{"formula": "bare RuAl(110)", "case": "surface Ru atom (bonded to 6 Al and 4 Ru; level with the surface's top heavy atom; one of 8 alike)", "xc": "r2SCAN+rVV10", "shortest bond length Ru-Al [Å]": 2.57, "longest bond length Ru-Al [Å]": 2.58, "shortest bond length Ru-Ru [Å]": 2.97, "longest bond length Ru-Ru [Å]": 2.98}